First-principles data

| Formula | Space group | System | expt. | Method | Remark | Highest zone-center phonon frequency [cm⁻¹] |
|---|---|---|---|---|---|---|
| 15R-silicon carbide | R3m, rhombohedral | biaxial ε∥ = -1%, (0001) plane | unstrained SiC (15R, R3m): highest zone-centre phonon = 965 cm⁻¹ (Raman) | DFT-r2SCAN | without LO-TO splitting | 956 |